Computed values

Crystal; System; Method; Remark; Isotropic ³¹P hyperfine coupling a [MHz]; Axial ³¹P hyperfine coupling b (A∥ = a + 2b) [MHz]
gallium monophosphide; substitutional Mg on the Ga site adjacent to substitutional Mg on the Ga site (Mg_Ga–Mg_Ga), charge -1, spin 1/2, about C2v symmetry, nucleus: P with 4 Ga at 2.35 to 2.37 Å, 3.76 Å from the atom with the most spin, mean of 4 alike; DFT-HSE06; "probably depends on the cell's size; the isotropic part lacks core polarization"; 6.13; 10.7